rev-vdW-DF2 predicts that Ni(100) (FM state) with F on one Ni site 5.2 Å deep has a F z-coordinate relative to the top atoms of the clean slab (positive towards vacuum) of -4.94 angstrom, a displacement Δr of F from its nominal lattice site of 0.46 angstrom, a nearest-neighbor F–Ni distance of 2.16 angstrom, a Bader net atomic charge Q(F) of -0.70 e, a slab magnetic moment change of -0.1 Bohr magnetons and a maximum displacement of the host atoms of 0.07 angstrom.

rev-vdW-DF2 gives the TS geometry for migration of atomic fluorine into the CoSi<sub>2</sub>(110) surface terminated by both Co and Si (F coverage 4.9 nm⁻² (4 per cell), least strongly bound atom between its lowest-energy surface and subsurface (depth ≤ 2.15 Å) sites, others stay on the surface) a F z-coordinate relative to the top atoms of the clean slab (positive towards vacuum) of -2.54 angstrom, a nearest-neighbor F–Si distance of 1.83 angstrom, a nearest-neighbor F–Co distance of 2.09 angstrom, a shortest distance from this fluorine atom to another fluorine atom of the layer of 4.41 angstrom and a Bader net atomic charge Q(F) of -0.97 e.

rev-vdW-DF2 predicts that a single fluorine solute atom on a substitutional site 0.3 Å below the (10-11) surface of ruthenium (F displaced from the lattice site after relaxation) has a F z-coordinate relative to the top atoms of the clean slab (positive towards vacuum) of 1.50 angstrom, a displacement Δr of F from its nominal lattice site of 2.34 angstrom, a nearest-neighbor F–Ru distance of 2.10 angstrom, a Bader net atomic charge Q(F) of -0.62 e and a maximum displacement of the host atoms of 0.07 angstrom.

rev-vdW-DF2 predicts that subsurface F interstitial at the Si-terminated ZrSi<sub>2</sub>(021) surface (axes c < a < b, the most weakly bound atom of an adsorbed layer of 9.8 F atoms/nm² (6 per cell), with the others left on the surface, most stable site 2.58 to 5.16 Å deep) has a F z-coordinate relative to the top atoms of the clean slab (positive towards vacuum) of -3.97 angstrom, a nearest-neighbor F–Si distance of 1.77 angstrom, a nearest-neighbor F–Zr distance of 2.19 angstrom, a shortest distance from this fluorine atom to another fluorine atom of the layer of 4.74 angstrom and a Bader net atomic charge Q(F) of -0.95 e.

rev-vdW-DF2 predicts that atomic F on the Al/Rh-terminated RhAl(110) surface (the most weakly bound atom of an adsorbed layer of 10.6 F atoms/nm² (8 per cell), with the others left on the surface, most stable site) (remark: the layer reconstructs the surface, and other reconstructions may be lower; metastable, as a structure with another adatom moved lies lower) has a F z-coordinate relative to the top atoms of the clean slab (positive towards vacuum) of 1.26 angstrom, a nearest-neighbor F–Al distance of 1.93 angstrom, a shortest distance from this fluorine atom to another fluorine atom of the layer of 2.72 angstrom and a Bader net atomic charge Q(F) of -0.88 e.